{"formula": "Sc₆Co₂Si", "sg": "P6̄2m, No. 189", "xc": "DFT-r2SCAN", "formation energy per atom [eV per atom]": -0.21}
{"formula": "film of NbRu(111) on Y₅Si₃(101̄0)", "xc": "r2SCAN+rVV10", "work of separation (WoS) [J/m^2]": 3.70, "shortest film–substrate distance [angstrom]": 2.32, "work function of the film minus that of the substrate [eV]": -0.00197}
{"formula": "TiSi(001) deposited on BaMoO₄(101)", "xc": "r2SCAN+rVV10 with HSE06 band edges", "remark": "this method failed a lab check: a barrier's change between two metals on one substrate", "electron barrier height [eV]": 0.560, "hole barrier height [eV]": 4.97}
{"formula": "IrSi on Ge(001)", "xc": "r2SCAN with HSE06 band edges", "electron barrier height [eV]": 0.592, "hole barrier height [eV]": 0.0610}
{"formula": "film of HfRu(111) on Rb₂O(111)", "xc": "r2SCAN+rVV10", "shortest film–substrate distance [angstrom]": 2.04, "potential step due to the interface dipole [eV]": 3.92}
{"formula": "Pm-3m TmAu(110) on P63/mmc Ru(0001)", "xc": "r2SCAN+rVV10", "work of separation (WoS) [J/m^2]": 3.54, "shortest film–substrate distance [angstrom]": 2.57, "work function of the film minus that of the substrate [eV]": -1.52}
{"formula": "film of HoMg(100) on WC(101̄0)", "xc": "r2SCAN+rVV10", "work of separation (WoS) [J/m^2]": 3.74, "shortest film–substrate distance [angstrom]": 2.23, "work function of the film minus that of the substrate [eV]": -2.46}
{"formula": "film of Ba₂OTe(001) on ZnO(101̄0)", "xc": "r2SCAN+rVV10", "work of separation (WoS) [J/m^2]": 1.25, "shortest film–substrate distance [angstrom]": 2.57, "potential step due to the interface dipole [eV]": -1.31}
{"formula": "film of V(110) on HoNiSb(110)", "xc": "r2SCAN+rVV10", "remark": "this method failed a lab check: work of separation", "work of separation (WoS) [J/m^2]": 3.16}
{"formula": "P-3m1 MgO2H2(0001) on P63mc ZnO(0001)A, fit 2", "xc": "r2SCAN+rVV10 with HSE06 band edges", "barrier height for holes going from the film to the substrate [eV]": -1.54, "barrier height for electrons going from the substrate to the film [eV]": 2.48}
{"formula": "film of Cu(100) on TiSi₂(010) (Fddd)", "xc": "r2SCAN+rVV10", "work of separation (WoS) [J/m^2]": 3.24, "shortest film–substrate distance [angstrom]": 2.30, "work function of the film minus that of the substrate [eV]": 0.298}
{"formula": "TiN(001) coating on thortveitite-structured Sc₂Si₂O₇(110)", "xc": "r2SCAN+rVV10", "remark": "this method failed a lab check: a work of adhesion's change between two substrates", "interfacial cleavage energy [J/m^2]": 1.02, "work of adhesion W_ad (at most 2γ_metal) [J/m^2]": 1.02, "contact angle θ [deg]": 115}